formula  space group  system  method  remark  result
hexagonal titanium  P63/mmc  Sb on Ti's site at the top of the slip by 1/3[-12-10] on (10-10)  r2SCAN  not checked against measurements; this method probably overstates the magnetism  segregation energy at the site closest to the fault plane (negative = bound) -0.003 eV; segregation energy at the lowest-energy site near the fault (negative = bound) -0.394 eV
cubic gold  Fm-3m  interstitial F at the intrinsic stacking fault on (111)  PBEsol on rescaled r²SCAN geometries (VASP)  not checked against measurements  defect–fault interaction energy at the energetically preferred fault site, negative if attractive 0.002 eV
cubic platinum  Fm-3m  Zr on Pt's site at the top of the slip by 1/6[11-2] on (111)  RPBE on r²SCAN geometries  not checked against measurements  segregation energy at the site closest to the fault plane (negative = bound) -0.119 eV; segregation energy at the lowest-energy site near the fault (negative = bound) -0.133 eV
SiC  P63mc  interstitial H at the triple Shockley stacking fault (5,3) on (0001), 4H polytype, Zhdanov numbers counted towards the Si face, charge +1  HSE06 on r²SCAN geometries (VASP)  not checked against measurements; a relaxation didn't converge; uncertain by about 0.01 eV from the potential step across the fault  guest–fault segregation energy from the favourable side of the polar fault, lowest site near its centre, negative if bound 0.075 eV